HSE06 on r2SCAN geometries gives an O atom (bonded to 1 Ga and 2 Zn; 2.58 Å from the defect) at interstitial H (charge -1; as a hydroxyl; nearest metals Ga at 2.4 Å, Ga at 2.6 Å, Zn at 2.7 Å, Ga at 3.0 Å and Ga at 3.2 Å) in non-crystalline Ga-Zn oxide of metal composition Ga:Zn = 5:1 (remark: such values missed their lab check; a learned potential made the glass; metals trap two of the electrons; includes a lasting rearrangement of the glass) a ¹⁷O NMR quadrupolar coupling parameter C_Q of 4.88 MHz. DFT (r2SCAN) predicts that an O atom (bonded to 2 In and 2 Zn; to 2 In and 1 Zn without the defect; 3.69 Å from the defect) at interstitial H (charge -1; as a hydroxyl; nearest metals Zn at 2.4 Å, Zn at 2.5 Å, In at 2.7 Å, In at 3.0 Å and Zn at 3.1 Å) in amorphous indium gallium zinc oxide with an atomic ratio of In:Ga:Zn = 5:1:3 (remark: not checked against measurements; a learned potential made the glass; it may ionize in a larger cell; metals trap two of the electrons, and in HSE06 such forms are almost never as stable as charge +1; without the cell's charged background, about 0.2 eV higher per unit of positive charge; with the core hole its sign may differ) has an O 1s binding energy shift without final-state effects, relative to the O average in the defect-free film of 0.18 eV and a ΔE_B(O 1s, initial state) with respect to the same site in the defect-free cell of 0.57 eV. HSE06 ΔSCF on r2SCAN+rVV10 geometries predicts that a C atom (in C7H20NSi, which has no bond to the surface; bonded to 3 H and Si; C-Si 1.87 Å) of reacted SiMe3(NEt2) (turned into C7H20NSi (with H from the slab, with no bond to the surface)) on anatase TiO2(001) hydroxylated to 4.7 terminal OH groups/nm² (coverage 0.78 per nm²) (remark: its lab check passed, but had no case like this; the real surface's full reconstruction is left out; other products may be lower) has an E_B(C 1s) (adsorbate-free surface E_vac = 0, calibrated to one experimental line) of 291.03 eV. PBEsol on r2SCAN+rVV10 geometries gives a shorted capacitor of polar (Pca21) Hf0.5Zr0.5O2 (111) between Ir(111) electrodes (6 cation planes thick, ordered alloy, fcc Ir strained to fit the film, abrupt single-domain model, polarization counted from cubic fluorite, with 1/2 O added for each outermost cation at its top interface, polarized toward the top interface) (remark: not checked against measurements; includes any change in the interface's reconstruction) an energy relative to the stoichiometric interface (O2 reference at 0 K, uncorrected) of -2.08 eV per O added. DFT (LDA) gives perovskite BaZrO3 with 1 La for Ba and 1 K for Ba in 8 formula units (lowest arrangement found, stress-free, space group P-4m2, pseudocubic axes a ≤ b ≤ c) (remark: not checked against measurements) a lattice parameter a of 4.109 angstrom, a lattice parameter b of 4.109 angstrom, a lattice parameter c of 4.155 angstrom, a cell volume per formula unit of 70.17 Å^3 and an average M–X–M angle between connected octahedra of 166.2 degrees. r2SCAN+rVV10 gives the reaction Al-O + CH3OH → Al-OCH3 + H-O of one molecule with one Al-O bond in amorphous LaAlO3 network (at one 1.81 Å bond picked as typical, with the attacked Al bonded to 4 O, and the leaving O to 2 Al and 2 La at angles of 94°, 97° and 158° to the bond, before the molecule comes) (remark: a learned potential made the glass) a Bader charge on the attacked Al atom of 2.46 e and a net atomic charge of the leaving O from Bader analysis of -1.62 e. PBE0-D3(BJ)//ωB97X-D3(BJ) predicts that the gas-phase dissociative ionization e⁻ + WO2(OtBu)2 → WO(OtBu)2 + O⁺ + 2 e⁻ (remark: not checked against measurements) has a thermodynamic threshold (T = 0 K) of 20.78 eV. r2SCAN+rVV10//rev-vdW-DF2 predicts that the reaction 3 WO2Cl2(g) + 4 CO(g) → W(s) + 2 WOCl3(g) + 4 CO2(g) (remark: this method missed its lab check, putting depositions too far uphill) has a ΔE_elec of reaction of -1.70 eV, a Gibbs free energy of reaction at 200 °C and 1 bar partial pressure of each gas of -0.57 eV, a Gibbs free energy of reaction at 300 °C and 1 bar partial pressure of each gas of -0.39 eV and a Gibbs free energy of reaction at 400 °C and 1 bar partial pressure of each gas of -0.22 eV. ωB97M-V/SMD//B3LYP-D4 gives HF attack on a Zr(OH)F2-OZr(OH)3 cluster representing ZrO2 with Zr–O bond rupture in aqueous medium (3 further explicit waters, etchant at 1 mol/L, a path on which the metal first binds the new group) (remark: this method missed its lab check; includes the metal's uptake of water; the metal may hold too few waters; forms with a further bridge, which can be much lower, were left out) an electronic complexation energy (reactant complex minus separated reactants) of -153.5 kJ/mol, an electronic energy of the first saddle point (Zr–F bond making with H transfer) relative to the separated-reactant asymptote of -122.9 kJ/mol, an electronic energy of the first intermediate (bond intact, new non-water ligand on the metal) relative to the separated reactants of -209.6 kJ/mol, a ΔE_elec of the H-transfer transition state TS2 vs. separated reactants of -148.1 kJ/mol, an IM2 electronic energy vs. isolated reactants (non-water ligand added to metal, target bond unbroken) of -206.2 kJ/mol and an electronic energy of the zirconium–oxygen bond cleavage transition state (TS3) referenced to the infinitely separated reactants of -151.0 kJ/mol. r2SCAN+rVV10 on r2SCAN geometries gives Sc interstitial in carbon-doped oxide (SiCOH) with CH3:Si = 2:3 (Fermi level at mid-gap) (remark: not checked against measurements; the glass is a bond-switching model; a higher charge may be more stable) a q of the most stable charge state of 1 e. DFT (r2SCAN) gives an O atom (bonded to 3 In and 1 Zn; 3.45 Å from the defect) at interstitial H (charge +1; as a hydroxyl; nearest metals In at 2.7 Å, In at 2.8 Å, Zn at 2.8 Å, Zn at 2.8 Å and Ga at 3.1 Å) in amorphous indium gallium zinc oxide with an atomic ratio of In:Ga:Zn = 2:1:3 (remark: such values missed their lab check; a learned potential made the glass; includes a lasting rearrangement of the glass) a ¹⁷O NMR quadrupolar coupling parameter C_Q of -0.35 MHz and an electric-field-gradient (EFG) asymmetry η of 0.86. harmonic transition-state theory on r2SCAN+rVV10//rev-vdW-DF2 gives Si3H8(ad) → SiH3SiHSiH3(ad) + H(ad) on Ni/Si-terminated NiSi(111) precovered with PF3 at 2.6 × 10¹⁴ cm⁻² (1.16 nm² cell) (remark: the same calculation in rev-vdW-DF2 missed its lab check on clean surfaces' barriers) a log10(k_rev/s⁻¹) at 300 °C, per site at unit coverages of -0.6.